DFT results

A zirconium dopant on a carbon site (Zr_{C}) in 3C-SiC (defect charge +2, off-center Zr resembling an interstitial next to a vacancy, scattering by free carriers excluded, 1e20 defects per cm³) was studied in r²SCAN + T-matrix and Boltzmann transport (remark: this method missed its lab check on dopants that give free carriers; the defect's scattering is probably a little low), where its average inverse relaxation time for phonon-defect scattering at 2 THz equals 1.3 ns⁻¹, its average inverse relaxation time for phonon-defect scattering at 3 THz equals 9.8 ns⁻¹, its average inverse relaxation time for phonon-defect scattering at 4 THz equals 68 ns⁻¹, its average inverse relaxation time for phonon-defect scattering at 6 THz equals 440 ns⁻¹, its average inverse relaxation time for phonon-defect scattering at 8 THz equals 240 ns⁻¹ and its average inverse relaxation time for phonon-defect scattering at 12 THz equals 200 ns⁻¹.